Q: What does hybrid DFT (HSE06) give for a (110) thin film of Ag₂La₃Zn (≈11-Å-thick layer, film plane {110} in the underlying cubic frame, outermost La exchanged for Y)?
A: The E_vac − E_F is 3.27 eV.

Task: estimate the hybrid DFT (HSE06) result for Ag₂Al(100) (No. 15) (film thickness 7.1 Å) (remark: doubtful).
Answer: E_vac − E_F 4.26 eV

Q: What does DFT (r2SCAN) give for MgSr₅(101̄0) (No. 155) (film thickness 6.0 Å)?
A: The E_vac − E_F is 2.52 eV.

Task: estimate the DFT (r2SCAN) result for Co₂Ga₄Zr₃(110) (No. 12) (film thickness 14.9 Å).
Answer: E_vac − E_F 3.98 eV

Task: estimate the hybrid DFT (HSE06) result for NiSiTh(110) (No. 109) (film thickness 5.7 Å).
Answer: E_vac − E_F 3.48 eV

Q: What does HSE03 give for the (110) surface of Nb5Mo4 (I4/mmm) (13.6 Å film)?
A: The E_vac − E_F is 4.57 eV.

Task: estimate the DFT (LDA) result for Sb₂Ti₅Zn(101) (No. 140) (film thickness 11.4 Å).
Answer: E_vac − E_F 3.55 eV

Q: What does DFT (r2SCAN) give for L21 InPt₂Sc(110) (film thickness 9.2 Å) (remark: doubtful)?
A: The E_vac − E_F is 4.14 eV.

Q: What does r²SCAN+D3(BJ) give for a 2D sheet of AgSb₂Te₄ (No. 166) (N = 2 layers)?
A: The E_vac − E_F is 4.89 eV.

Task: estimate the hybrid DFT (HSE06) result for Cu₄PdPt₅(110) (No. 123) (film thickness 5.8 Å).
Answer: E_vac − E_F 5.21 eV

Task: estimate the EV93 result for Ir₂Rh(100) (No. 139) (film thickness 5.4 Å).
Answer: E_vac − E_F 4.34 eV

Q: What does DFT (LDA) give for MnPt₇Si₂(100) (No. 139) (film thickness 7.9 Å) (remark: not the ground state)?
A: The E_vac − E_F is 5.29 eV.